## SrGa₃Al₄ in P4/mmm, #123, Ge-for-Al substitution (Ge_Al), substituted fraction x = 1/16
r²SCAN results
a-axis length: 4.541 Å
lattice constant c: 7.868 Å
doped-site bond distance d_avg, averaged over the 5 nearest neighbours: 2.656 Å
volume change per atom: 0.658 %